| compound | case | method | remark | result |
|---|---|---|---|---|
| zinc blende AlN with Sr on 8.33% of the cation sites and Sn on 8.33% of the cation sites | stress-free, one quasi-random Al40Sr4Sn4N48 cell | PBEsol | not checked against measurements | lattice constant a 4.510 Å |
| Mg-doped AlP (F-43m, 3.8×10²⁰ cm⁻³, 1.56% of Al sites substituted) | periodic array of neutral dopants, at the undoped r2SCAN lattice, no spin-orbit coupling | HSE06 on r²SCAN geometries | not checked against measurements; its carriers are neither clearly free nor bound | host-core-aligned shift of the conduction band minimum (CBM) with doping 0.025 eV; Bloch spectral weight of the CB edge 99 %; Mg contribution to the conduction band minimum 0.2 % |